Calculated properties

GAM predicts that the Cd2ZnTe3(1 0 0) surface (C2) (6.7 Å film) has an electron affinity χ of 3.65 eV. DFT (LDA) gives Y2MnS4 (Cmc21) (remark: not the ground state) a maximum local spin moment of 4.312 Bohr magnetons.